DFT results

* hydroxylated α-Al2O3(0001), with 15.3 bridging OH per nm², surface Al atom (bonded to 5 O; 1.4 Å below the adsorbate-free surface's top heavy atom) beside the adsorbed product of the step O-H* + MoF6 → O-MoF5* + HF, coverage 0.73 per nm²: PBEsol ΔSCF on r2SCAN+rVV10 geometries (remark: its lab check passed, but had no case like this; the product may have lower forms) ΔEB(Al 2p3/2) relative to the substrate line 0.57 eV